formula, space group, case, theory, hole mass (harmonic mean over directions) [m_e], energy relative to the unstrained cell [meV/atom], "uniaxial stress, positive in tension [GPa]"
PbSnLa4O10, P2/m, "+4.5% uniaxial strain along [010], other dimensions held", r²SCAN, 1.945, 24.85, 12.14